First-principles data

| Crystal | Space group | System | Method | Result |
|---|---|---|---|---|
| monoclinic SrMgVF6 (strontium magnesium vanadium fluoride) | C2/c | - | r2SCAN+U | volume 12.7 Å³/atom |
| tetragonal PBr5 | P4/nmm | - | HSE06 | calculated band gap 2.94 eV |
| rhombohedral MnTcO3 (manganese technetium oxide) | R3c | - | r2SCAN+U | shear modulus 81 GPa; Young's modulus 215 GPa |
| tetragonal CoNiPd2 intermetallic | I4/mmm | - | r2SCAN | formation energy 0.06 eV/atom |
| monoclinic Li36Ni9Ge2O31 | C2 | - | r2SCAN+U | formation energy -1.85 eV/atom |
| TiRuOsO6 | P42nm | - | r2SCAN+U | bulk modulus 263 GPa |
| Ca2TiTcO6 | P21/c | (11-2) surface | r2SCAN | surface energy 1.39 J/m2 |
| tetragonal CsRb2In6 intermetallic | I4/mmm | - | the RPA on the volume (on r2SCAN's orbitals) | volume by the RPA 40.56 Å³ per atom |